The (010) surface plane of Mn5Fe [Cmmm, no. 65] was studied in RPBE, where its Ead of H using RPBE equals -0.59 eV, its OH adsorption energy (RPBE) equals -0.91 eV and its energy of adsorption of H minus that of OH using the Hammer–Hansen–Nørskov revised PBE (RPBE) functional equals 0.33 eV.
The (01-12) surface plane of Ba2SrTeO6 [R-3, no. 148] was studied in band alignment in G0W0 (on r2SCAN's bands) (remark: from the mean of two faces 0.7 eV apart; about 1.3 eV less on a face of like energy), where its E_vac − E_VBM (G0W0, lowest-energy surface) equals 6.26 eV and its EA (G0W0) equals 0.11 eV.
The (041) surface plane of ScCu4Al [Cmmm, no. 65] was studied in r2SCAN, where its surface energy γ equals 1.72 J/m².
Within a hydrogen-like model (on r2SCAN's band mass), the P interstitial in Bi2O2Te [I4/mmm, no. 139] (remark: a hydrogen-like estimate) is found to have an acceptor ionisation energy (EA − EV) of 0.00 eV and a trap depth of the deepest defect level, relative to the nearest band edge of 0.00 eV.